DFT results

LDA run on TiTaCo2 in P4/mmm, (110) surface, 4.0 Å film finished: D(E) averaged from about 0.2 eV below to about 0.2 eV above E_F = 1.075 states/eV per atom